Relaxed structures from a DFT study of these cases:
- C on O's site with added H near the interface of amorphous Al2O3 on amorphous InGaZnO4
- C on O's site near the interface of amorphous Al2O3 on amorphous InGaZnO4

They can include metastable forms and reference structures, such as a clean host or a free molecule. Learned potentials proposed many of the starting structures, and made any amorphous part.

A periodic cell (Al52CGa20HIn20O157Zn20, charge -1), relaxed in r2SCAN:
271
Lattice="11 0 0 0 11 0 0 0 25.6374" pbc="T T T"
O 7.576 9.479 0.22
O 0.292 9.92 0.235
Ga 8.295 3.774 0.317
In 2.562 3.953 0.479
Zn 6.964 0.264 0.668
Zn 3.565 0.54 0.685
O 5.7 7.187 0.667
Ga 5.687 5.299 1.088
O 8.942 5.356 1.11
In 3.561 7.496 1.095
O 1.377 7.716 1.147
In 9.416 9.084 1.061
O 5.848 3.234 1.17
In 10.934 6.145 1.197
O 3.831 5.378 1.306
O 3.097 2.22 1.618
O 9.099 2.68 1.588
Zn 0.003 2.899 1.648
O 3.362 9.782 1.551
O 0.416 0.976 1.73
Zn 1.483 9.645 1.842
O 0.93 4.486 2.194
O 5.826 0.291 2.319
O 8.802 10.616 2.422
Ga 5.809 2.12 2.572
O 9.668 7.552 2.565
O 6.373 5.542 2.875
Zn 8.435 5.834 2.988
Ga 10.379 0.292 3.072
O 4.26 7.66 3.11
Ga 2.853 2.035 3.413
Zn 8.869 2.871 3.497
O 0.418 9.73 3.495
In 4.282 9.844 3.453
O 7.178 2.077 3.805
O 1.066 6.705 3.778
O 4.602 2.669 3.892
O 2.921 0.338 4.027
Zn 4.971 4.681 3.995
Ga 1.338 4.843 4.001
Ga 10.766 7.995 4.008
In 7.376 10.911 4.101
O 9.348 4.548 4.245
O 1.602 2.958 4.329
In 6.016 7.303 4.308
Zn 2.885 7.105 4.384
O 6.041 9.365 4.397
O 10.088 1.458 4.455
O 3.193 5.148 4.615
O 7.921 6.86 4.985
Zn 1.663 10.271 5.018
O 2.987 8.874 5.146
O 8.768 9.991 5.392
Ga 5.694 2.398 5.528
O 6.164 4.212 5.534
Zn 0.163 2.869 5.704
O 10.666 8.103 5.823
O 6.58 0.86 5.922
O 0.84 4.814 5.905
In 8.271 4.949 5.955
O 5.007 6.828 6.115
In 9.735 0.484 6.415
In 2.79 4.018 6.463
O 4.146 2.319 6.619
In 8.654 8.203 6.6
O 0.751 10.711 6.644
Zn 0.262 6.428 6.735
O 9.756 2.529 7.042
In 3.879 8.343 6.983
O 1.511 2.45 7.207
Zn 2.702 0.861 7.32
Zn 5.657 5.392 7.341
O 9.387 6.237 7.364
O 4.133 10.422 7.424
O 1.757 7.524 7.497
O 6.979 8.749 7.711
Ga 0.736 9.143 7.682
In 6.313 10.785 7.664
O 7.432 4.372 7.784
O 8.443 0.344 8.091
O 4.04 4.495 8.083
In 8.105 2.492 8.483
O 10.048 8.936 8.519
O 6.114 1.825 8.647
Ga 4.451 2.652 8.578
In 0.305 2.833 8.907
Zn 8.557 5.439 9.017
O 4.206 8.311 9.062
O 1.858 9.635 9.072
O 3.349 1.205 9.231
O 5.962 6.097 9.227
Zn 2.233 7.585 9.477
Ga 3.858 10.215 9.451
O 9.463 3.713 9.622
In 6.302 8.135 9.625
O 0.106 0.939 9.739
O 5.832 10.322 9.771
O 1.738 3.892 9.938
In 9.398 10.855 9.897
Ga 9.991 7.847 10.074
Ga 4.675 5.228 10.195
O 8.332 7.003 10.203
O 0.497 6.881 10.313
O 4.596 3.385 10.375
Zn 1.676 0.032 10.539
Zn 6.175 1.153 10.56
O 8.117 1.424 10.557
O 3.225 6.382 10.702
Ga 2.913 2.95 11.099
H 3.135 8.771 11.162
O 9.764 9.318 11.24
In 1.261 5.313 11.518
C 3.122 9.815 11.513
In 9.163 2.808 11.698
O 2.125 1.49 11.773
Zn 7.532 6.247 11.935
O 5.47 5.764 11.969
Ga 4.317 7.244 12.019
O 5.804 8.405 11.956
O 10.923 3.729 12.144
O 5.297 1.24 12.236
O 8.134 4.511 12.402
Zn 4.812 10.368 12.429
O 2.856 4.219 12.45
O 10.12 1.169 12.832
Ga 9.771 8.925 13.045
Ga 0.937 1.41 13.117
O 8.258 7.759 13.166
Ga 2.233 9.334 13.228
Zn 4.346 4.737 13.424
O 3.254 7.516 13.43
O 0.535 8.345 13.387
O 0.642 5.636 13.601
Ga 5.974 2.022 13.698
Ga 6.646 8.464 13.715
O 7.817 2.215 13.839
Al 10.971 4.064 13.877
O 6.2 10.217 14.034
O 1.389 10.868 14.012
O 5.886 3.821 14.052
Al 7.755 4.084 14.071
O 0.983 2.727 14.373
O 9.428 9.921 14.536
Al 0.677 7.033 14.575
In 9.32 1.044 14.806
O 9.473 3.971 14.848
O 7.435 5.614 15.028
O 3.053 9.307 15.074
O 5.726 7.658 15.209
O 4.118 5.751 15.269
Al 3.626 7.588 15.261
O 5.313 1.465 15.386
O 10.21 7.245 15.527
O 1.977 6.818 15.699
Al 1.896 10.488 15.687
Al 6.174 10.94 15.652
O 3.068 3.455 15.85
Al 5.801 5.742 15.822
Al 8.667 6.487 15.998
Al 9.813 8.974 15.984
Al 1.38 2.591 16.121
Al 2.484 5.116 16.099
O 7.82 0.295 16.226
O 2.218 1.058 16.33
O 10.51 1.923 16.421
Al 4.589 2.785 16.414
O 0.695 4.322 16.427
O 8.203 8.23 16.365
O 0.402 9.703 16.404
Al 9.825 3.621 16.674
O 5.715 4.145 16.774
O 5.524 9.78 16.794
Al 6.516 8.246 16.927
O 8.043 2.828 17.201
O 8.896 5.179 17.195
O 3.942 7.721 17.267
O 6.596 6.429 17.376
Al 7.259 4.345 17.611
O 2.693 10.198 17.695
Al 7.892 1.175 17.763
Al 4.17 9.358 17.834
O 4.282 1.963 17.936
O 2.595 5.281 17.869
O 1.513 2.583 18.124
Al 0.939 9.609 18.114
Al 2.612 1.089 18.163
Al 2.748 6.94 18.343
O 10.248 3.517 18.526
Al 1.113 4.376 18.467
O 6.478 0.565 18.646
O 1.363 7.974 18.569
O 10.18 9.115 18.639
Al 10.873 1.835 18.729
O 6.753 8.541 18.71
O 9.309 0.846 18.766
O 0.842 0.228 18.876
O 0.075 5.784 18.853
Al 7.186 6.819 19.139
Al 9.436 5.064 19.227
O 7.444 4.753 19.326
Al 10.672 7.458 19.294
O 8.915 6.849 19.373
Al 5.109 1.537 19.473
O 4.544 9.376 19.625
Al 9.468 10.341 19.686
Al 6.376 10.001 19.786
O 3.328 0.909 19.898
O 3.456 6.8 19.959
O 1.831 4.307 20.294
O 5.941 6.417 20.35
O 0.418 1.933 20.511
O 5.982 2.821 20.458
O 7.975 10.219 20.529
Al 0.958 0.216 20.759
Al 6.145 4.647 20.774
Al 4.84 7.794 20.751
O 5.558 0.374 20.881
O 2.054 9.774 20.862
O 9.768 4.721 20.955
Al 2.932 5.497 21.021
O 0.108 7.48 21.016
Al 3.747 10.491 20.954
O 10.419 10.405 21.126
Al 1.306 3.066 21.444
O 6.196 8.8 21.464
O 4.362 4.593 21.607
Al 6.59 1.674 21.821
Al 0.066 5.791 21.822
Al 1.663 8.184 21.783
O 3.617 8.284 22.023
Al 7.583 9.635 22.146
O 1.843 6.302 22.162
O 8.259 2.355 22.255
O 7.178 4.874 22.296
Al 8.859 4.213 22.391
O 2.687 2.481 22.476
O 1.004 0.458 22.574
O 0.466 4.019 22.644
O 3.866 10.96 22.765
Al 4.138 3.398 22.9
Al 10.602 10.248 22.903
O 6.972 0.116 23.017
O 9.046 9.089 23.009
O 5.609 2.431 23.121
O 9.786 5.953 23.099
Al 2.473 0.89 23.315
O 0.753 8.851 23.288
O 5.016 6.44 23.604
Al 4.135 7.909 23.646
Al 6.572 5.767 23.71
Al 9.271 7.472 23.773
Al 5.34 10.831 23.751
Al 8.707 1.744 23.877
O 9.992 0.546 24.206
O 9.315 3.56 24.201
O 7.571 7.17 24.199
Al 0.098 3.961 24.331
O 5.349 9.126 24.263
O 4.051 3.495 24.669
O 2.817 8.029 24.775
O 2.162 0.565 24.977
Al 5.709 2.662 25.014
Al 1.039 8.388 25.024
O 6.691 4.613 25.092
O 5.198 0.828 25.223
O 7.502 1.968 25.178
O 0.978 5.175 25.229
O 10.255 7.67 25.244
Al 6.551 8.225 25.213
O 0.591 2.598 25.337
Al 0.453 0.758 25.505

A periodic cell (Al52CGa20HIn20O157Zn20, net moment 1 μB), relaxed in r2SCAN:
271
Lattice="11 0 0 0 11 0 0 0 25.6374" pbc="T T T"
O 7.59 9.493 0.235
Ga 8.284 3.759 0.339
O 0.283 9.929 0.261
In 2.567 3.956 0.498
Zn 6.933 0.262 0.655
Zn 3.561 0.532 0.665
O 5.702 7.202 0.666
Ga 5.698 5.313 1.088
O 8.963 5.33 1.121
In 3.566 7.506 1.095
O 1.384 7.721 1.138
In 9.42 9.091 1.092
O 5.879 3.224 1.183
In 10.942 6.147 1.169
O 3.843 5.385 1.318
O 3.1 2.206 1.608
O 9.066 2.65 1.618
O 3.36 9.787 1.551
Zn 10.969 2.897 1.665
O 0.405 0.978 1.769
Zn 1.487 9.641 1.858
O 0.925 4.477 2.18
O 5.814 0.272 2.305
O 8.829 10.566 2.533
Ga 5.813 2.091 2.571
O 9.686 7.53 2.556
O 6.396 5.548 2.867
Zn 8.466 5.799 3.001
Ga 10.405 0.282 3.141
O 4.3 7.691 3.106
Ga 2.863 2.013 3.402
In 4.326 9.869 3.431
Zn 8.846 2.822 3.527
O 0.447 9.714 3.525
O 1.117 6.713 3.741
O 7.152 2.026 3.852
O 4.607 2.658 3.883
Zn 4.991 4.674 3.975
Ga 1.355 4.857 3.972
Ga 10.789 7.965 3.992
O 2.936 0.328 4.056
In 7.442 10.89 4.217
O 1.642 2.972 4.326
O 9.347 4.495 4.265
In 6.07 7.312 4.28
Zn 2.925 7.117 4.368
O 6.058 9.38 4.443
O 10.079 1.426 4.54
O 3.211 5.159 4.579
O 7.956 6.846 4.995
Zn 1.672 10.248 5.047
O 3.021 8.872 5.175
Ga 5.74 2.374 5.5
O 6.177 4.193 5.505
Zn 0.105 2.855 5.62
O 8.793 10.027 5.582
O 10.675 8.044 5.793
O 0.821 4.813 5.876
O 6.62 0.86 6.018
In 8.262 4.915 5.973
O 5.067 6.821 6.087
In 2.776 3.962 6.353
O 4.162 2.284 6.583
In 9.775 0.475 6.659
Zn 0.241 6.417 6.722
In 8.7 8.176 6.652
O 0.797 10.675 6.702
In 3.984 8.353 6.943
O 1.46 2.443 7.137
O 9.684 2.591 7.066
Zn 2.764 0.897 7.291
Zn 5.643 5.396 7.328
O 9.363 6.176 7.396
O 1.783 7.512 7.545
O 4.116 10.414 7.595
O 6.981 8.725 7.745
O 7.362 4.322 7.783
Ga 0.815 9.13 7.77
In 6.352 10.776 7.758
O 3.992 4.534 7.97
O 8.458 0.338 8.346
Ga 4.488 2.763 8.495
O 10.133 8.807 8.473
In 8.024 2.482 8.57
O 6.037 1.774 8.7
In 0.164 3.07 8.715
Zn 8.382 5.484 9.045
O 4.229 8.084 9.013
O 1.908 9.793 9.133
O 3.201 1.567 9.243
O 6.094 6.051 9.28
Zn 2.321 7.113 9.363
O 10.89 1.169 9.527
Ga 3.866 9.861 9.527
O 9.372 3.799 9.684
In 6.405 8.112 9.676
O 5.767 10.25 9.818
Zn 1.61 0.51 9.891
O 1.59 3.971 9.926
Ga 10.06 7.853 10.074
O 4.648 3.435 10.334
Ga 4.869 5.233 10.35
O 8.378 7.051 10.269
In 9.354 0.098 10.355
O 0.558 6.847 10.386
Zn 5.997 1.071 10.632
O 7.898 1.587 10.691
O 3.317 6.28 10.769
Ga 2.896 2.968 10.86
H 2.309 8.942 11.102
O 9.84 9.31 11.261
C 3.158 9.536 11.478
O 2.114 1.406 11.595
In 1.186 5.215 11.621
In 9.111 2.938 11.712
O 5.904 8.293 11.922
Ga 4.374 7.251 12.026
O 5.497 5.719 12.101
Zn 7.6 6.376 12.067
O 5.056 1.303 12.301
O -0.001 3.451 12.355
O 2.808 4.041 12.426
Zn 3.509 0.253 12.463
O 10.039 0.896 12.477
O 8.195 4.622 12.489
Ga 0.766 1.435 12.846
Ga 9.788 8.995 13.088
O 8.272 7.878 13.253
Ga 2.277 9.099 13.305
Zn 4.347 4.569 13.382
O 3.273 7.44 13.426
O 0.544 8.325 13.444
O 0.434 5.598 13.572
Ga 6.026 1.857 13.725
O 7.868 2.157 13.731
Ga 6.611 8.63 13.681
O 1.735 10.931 13.778
O 5.908 3.698 14.057
Al 7.723 4.057 14.091
O 6.433 10.358 14.121
Al 0.006 3.974 14.155
O 0.653 2.295 14.44
Al 0.604 6.969 14.605
O 9.575 10.007 14.6
In 9.376 1.098 14.811
O 9.376 3.792 14.927
O 7.446 5.613 15.024
O 3.083 9.255 15.078
O 4.129 5.707 15.24
O 5.709 7.676 15.189
Al 3.662 7.537 15.284
O 5.369 1.445 15.449
O 1.985 6.773 15.627
O 10.207 7.269 15.614
Al 1.961 10.515 15.573
O 3.073 3.394 15.744
Al 6.276 10.953 15.747
Al 5.809 5.757 15.786
O 0.712 4.287 15.939
Al 2.479 5.063 16.018
Al 8.628 6.537 16.033
Al 1.375 2.534 16.105
Al 9.85 9.023 16.083
O 7.916 0.355 16.295
O 2.246 1.034 16.318
O 0.505 9.737 16.33
Al 4.611 2.792 16.391
O 8.197 8.292 16.358
O 10.497 1.914 16.618
Al 9.706 3.573 16.741
O 5.708 4.174 16.765
O 5.538 9.772 16.805
Al 6.522 8.254 16.915
O 8.905 5.197 17.2
O 8.015 2.874 17.308
O 3.934 7.687 17.261
O 6.639 6.433 17.351
Al 7.226 4.418 17.634
O 2.762 10.218 17.72
Al 7.904 1.208 17.835
O 2.497 5.246 17.798
Al 4.196 9.327 17.85
O 4.288 2.01 17.933
O 1.545 2.646 18.048
Al 1.018 9.648 18.047
Al 2.645 1.101 18.151
Al 2.72 6.902 18.318
O 10.318 3.583 18.516
O 1.373 8 18.521
O 10.19 9.158 18.504
O 6.467 0.567 18.642
Al 10.877 1.836 18.631
Al 1.157 4.355 18.657
O 6.733 8.536 18.707
O 0.875 0.257 18.82
O 9.309 0.883 18.835
O 0.124 5.807 18.878
Al 9.455 5.116 19.216
Al 7.2 6.839 19.161
O 7.456 4.821 19.342
O 8.945 6.902 19.328
Al 10.704 7.5 19.255
Al 5.116 1.568 19.471
O 4.547 9.376 19.639
Al 9.48 10.334 19.654
Al 6.374 10.002 19.793
O 3.338 0.948 19.892
O 3.441 6.77 19.932
O 1.875 4.286 20.348
O 0.455 1.962 20.437
O 5.936 6.437 20.357
O 6.002 2.848 20.451
O 7.992 10.185 20.504
Al 0.972 0.242 20.713
Al 4.83 7.805 20.748
Al 6.152 4.671 20.801
O 5.566 0.397 20.875
O 9.768 4.767 20.94
O 2.074 9.802 20.851
Al 3.758 10.529 20.94
O 0.12 7.529 20.985
Al 2.946 5.518 21.068
O 10.452 10.391 21.079
Al 1.294 3.037 21.484
O 6.187 8.819 21.466
O 4.374 4.61 21.635
Al 6.603 1.698 21.823
Al 0.048 5.836 21.813
Al 1.665 8.217 21.781
O 3.603 8.251 22.02
Al 7.589 9.642 22.138
O 1.812 6.312 22.164
O 8.275 2.373 22.254
O 7.195 4.891 22.307
Al 8.885 4.233 22.398
O 0.996 0.514 22.527
O 2.689 2.498 22.509
O 0.41 3.997 22.642
O 3.862 10.964 22.754
Al 4.144 3.409 22.924
Al 10.609 10.276 22.875
O 6.98 0.128 23
O 9.058 9.107 22.992
O 5.616 2.444 23.123
O 9.781 5.985 23.089
Al 2.465 0.888 23.311
O 0.767 8.895 23.284
O 5.025 6.449 23.611
Al 4.142 7.917 23.649
Al 6.582 5.78 23.725
Al 5.346 10.841 23.732
Al 9.272 7.498 23.778
Al 8.718 1.758 23.878
O 10.004 0.555 24.193
O 9.31 3.574 24.219
O 7.576 7.19 24.207
Al 0.097 3.947 24.344
O 5.359 9.14 24.256
O 4.063 3.502 24.691
O 2.822 8.048 24.772
O 2.142 0.551 24.967
Al 5.716 2.667 25.022
Al 1.044 8.414 25.025
O 6.692 4.623 25.106
O 5.194 0.833 25.208
O 7.504 1.966 25.174
O 0.995 5.165 25.215
O 10.263 7.687 25.24
Al 6.558 8.244 25.22
O 0.575 2.59 25.364
Al 0.444 0.757 25.529

A periodic cell (Al52CGa20HIn20O157Zn20, charge +3), relaxed in r2SCAN:
271
Lattice="11 0 0 0 11 0 0 0 25.6374" pbc="T T T"
Ga 8.271 3.704 0.304
O 7.517 9.419 0.265
O 0.259 9.867 0.279
In 2.554 3.887 0.455
Zn 6.888 0.195 0.692
Zn 3.508 0.495 0.705
O 5.648 7.149 0.711
In 9.372 9.038 1.043
Ga 5.657 5.25 1.079
In 10.881 6.088 1.055
In 3.534 7.438 1.139
O 5.789 3.18 1.177
O 8.94 5.254 1.171
O 1.355 7.639 1.196
O 3.793 5.298 1.42
O 9.059 2.61 1.604
Zn 10.951 2.832 1.608
O 3.027 2.143 1.736
O 3.271 9.83 1.722
O 0.394 0.922 1.764
Zn 1.406 9.558 1.875
O 0.964 4.413 2.079
O 5.774 0.237 2.409
O 9.684 7.465 2.531
O 8.754 10.538 2.47
Ga 5.663 2.072 2.567
O 6.369 5.527 2.864
Zn 8.406 5.845 2.982
Ga 10.328 0.24 3.082
O 4.202 7.651 3.179
Ga 2.762 2.021 3.527
Zn 8.757 2.862 3.457
O 0.361 9.648 3.545
In 4.206 9.848 3.571
Ga 1.609 4.84 3.714
O 7.058 2.115 3.812
O 4.525 2.672 3.936
Zn 4.958 4.668 3.94
O 1.07 6.565 4.001
Ga 10.719 7.86 4.002
In 7.343 10.872 4.12
In 5.997 7.303 4.298
O 10.039 1.429 4.449
O 9.429 4.401 4.42
O 2.857 0.429 4.465
O 1.566 3.114 4.494
Zn 2.897 7.109 4.53
O 5.957 9.373 4.55
O 3.207 5.139 4.705
O 7.933 6.853 4.897
Zn 1.439 10.039 5.139
O 2.971 8.889 5.25
Zn 10.786 3.212 5.406
Ga 5.877 2.456 5.454
O 6.173 4.298 5.485
O 8.731 9.988 5.464
O 10.634 7.999 5.804
O 6.722 0.904 5.956
In 8.193 5.011 5.992
O 4.99 6.837 6.149
In 9.751 0.505 6.433
Zn 3.165 0.835 6.421
In 2.76 3.92 6.502
O 4.349 2.385 6.612
In 8.653 8.214 6.612
O 0.784 4.658 6.842
O 0.655 10.614 6.781
Zn 0.231 6.492 6.886
O 9.771 2.59 6.988
In 3.942 8.354 7.054
O 1.806 2.143 7.298
Zn 5.579 5.356 7.341
O 9.241 6.288 7.416
O 4.218 10.48 7.432
O 1.79 7.67 7.65
In 6.464 10.779 7.667
O 7.324 4.31 7.782
O 6.971 8.752 7.791
Ga 0.821 9.237 8.014
O 8.569 0.332 8.194
O 3.996 4.446 8.169
In 8.12 2.473 8.47
In 0.185 3.372 8.49
O 6.147 1.71 8.606
Ga 4.542 2.647 8.581
O 10.157 8.914 8.729
Zn 1.729 0.941 8.8
Zn 8.281 5.536 9.05
O 5.996 6.139 9.219
O 4.108 8.35 9.188
O 1.959 10.059 9.279
Ga 3.864 10.28 9.342
Zn 2.319 7.354 9.527
O 10.993 1.373 9.571
O 9.351 3.857 9.596
O 3.542 1.29 9.673
In 6.333 8.165 9.728
O 5.711 10.305 9.897
In 9.537 10.891 10.085
O 1.504 3.416 10.154
Ga 4.86 5.144 10.271
O 0.581 6.733 10.33
O 8.323 7.044 10.334
Ga 10.061 7.782 10.28
O 4.95 3.326 10.37
Zn 6.189 1.119 10.544
O 8.073 1.452 10.543
O 3.312 6.205 10.738
Ga 0.592 1.978 11.296
Ga 3.615 2.403 11.409
O 9.792 9.247 11.373
In 1.483 5.077 11.463
In 8.898 2.983 11.585
O 5.549 5.705 12.013
Ga 4.404 7.144 12.031
O 5.789 8.421 11.966
O 10.406 0.677 12.05
Zn 7.589 6.339 12.098
O 5.053 1.233 12.18
O 2.112 1.385 12.204
O 10.825 3.417 12.217
O 3.076 3.898 12.388
Zn 4.747 10.23 12.417
O 8.098 4.568 12.476
Ga 10.681 10.003 12.868
O 0.898 8.581 13.243
Ga 2.686 9.3 13.205
O 0.663 5.522 13.355
O 3.336 7.414 13.413
Zn 4.412 4.66 13.492
C 1.952 1.296 13.626
O 7.845 2.011 13.598
O 8.059 7.413 13.634
Ga 5.979 1.777 13.703
Ga 6.618 8.455 13.825
O 1.5 0.01 13.942
O 5.887 3.568 13.961
Al 0.106 3.902 13.969
O 6.186 10.242 14.049
H 2.946 1.46 14.052
Al 7.673 3.938 14.062
O 1.078 2.238 14.178
Al 0.759 7.054 14.237
O 9.634 10.168 14.387
O 9.445 3.64 14.706
In 9.273 1.165 14.939
O 7.3 5.388 15.057
O 10.259 7.304 15.122
O 3.116 9.261 15.084
O 4.103 5.662 15.233
Al 3.624 7.509 15.295
O 5.662 7.618 15.277
O 5.288 1.395 15.41
Al 8.631 6.583 15.437
O 1.938 6.75 15.493
Al 9.868 8.968 15.688
Al 6.151 10.89 15.732
O 3.065 3.384 15.765
O 0.681 4.201 15.755
Al 1.96 10.38 15.775
Al 5.743 5.756 15.897
Al 2.406 5.058 15.958
Al 1.416 2.503 16.08
O 7.799 0.322 16.238
O 8.255 8.274 16.185
O 2.247 0.99 16.317
O 0.404 9.647 16.345
O 10.576 1.937 16.441
Al 4.597 2.78 16.424
Al 9.819 3.678 16.582
O 5.702 4.137 16.794
O 5.534 9.693 16.833
O 8.988 5.289 16.869
Al 6.643 8.232 16.949
O 8.094 2.874 17.097
O 3.834 7.613 17.238
Al 7.359 4.478 17.44
O 6.61 6.427 17.383
O 2.674 10.108 17.639
O 2.37 5.231 17.731
Al 7.866 1.241 17.774
Al 4.143 9.24 17.825
O 4.253 1.952 17.93
O 1.519 2.62 18.018
Al 0.872 9.569 18.098
Al 2.603 1.054 18.157
Al 2.654 6.848 18.335
O 10.316 3.598 18.407
O 6.463 0.578 18.622
Al 10.87 1.835 18.619
O 1.308 7.93 18.55
O 9.3 0.888 18.741
Al 1.168 4.307 18.715
O 6.846 8.526 18.716
O 10.186 9.136 18.714
O 0.867 0.237 18.793
O 0.168 5.734 19.133
Al 7.232 6.775 19.132
O 7.534 4.745 19.214
Al 9.461 5.043 19.286
O 8.962 6.811 19.352
Al 10.664 7.466 19.354
Al 5.096 1.529 19.464
O 4.543 9.309 19.6
Al 9.434 10.379 19.689
Al 6.371 9.974 19.774
O 3.304 0.873 19.877
O 3.455 6.696 19.908
O 1.982 4.168 20.339
O 5.966 6.369 20.324
O 0.444 1.948 20.41
O 5.99 2.8 20.459
O 7.948 10.266 20.543
Al 0.96 0.217 20.707
Al 4.839 7.737 20.727
Al 6.158 4.612 20.766
O 5.528 0.345 20.861
O 2.044 9.752 20.853
Al 3.743 10.461 20.934
O 9.73 4.641 20.985
Al 2.961 5.461 21.066
O 0.043 7.521 21.092
O 10.407 10.451 21.112
O 6.19 8.766 21.441
Al 1.329 2.968 21.483
O 4.399 4.587 21.663
Al 6.577 1.63 21.821
Al 0.024 5.769 21.803
Al 1.637 8.168 21.788
O 3.599 8.183 22.012
O 1.798 6.26 22.123
Al 7.57 9.608 22.138
O 8.24 2.304 22.278
O 7.167 4.83 22.306
Al 8.836 4.143 22.419
O 0.993 0.505 22.53
O 2.716 2.432 22.516
O 0.454 3.949 22.624
O 3.854 10.891 22.761
Al 4.152 3.363 22.918
Al 10.601 10.246 22.874
O 6.955 0.076 23.033
O 9.041 9.063 22.992
O 5.598 2.366 23.145
O 9.767 5.899 23.111
Al 2.471 0.83 23.314
O 0.779 8.885 23.307
Al 6.562 5.724 23.718
O 5.006 6.409 23.692
Al 9.25 7.439 23.74
Al 4.109 7.871 23.656
Al 5.321 10.786 23.758
Al 8.671 1.661 23.886
O 9.992 0.498 24.221
O 9.306 3.493 24.231
O 7.562 7.127 24.223
Al 0.096 3.886 24.303
O 5.323 9.086 24.273
O 4.053 3.453 24.698
O 2.81 8.013 24.828
O 2.139 0.486 24.979
Al 5.693 2.594 25.025
Al 1.032 8.377 25.025
O 6.684 4.575 25.121
O 7.475 1.909 25.204
O 0.983 5.12 25.172
O 10.247 7.637 25.22
Al 6.505 8.162 25.218
O 5.16 0.766 25.262
O 0.606 2.546 25.353
Al 0.434 0.698 25.51
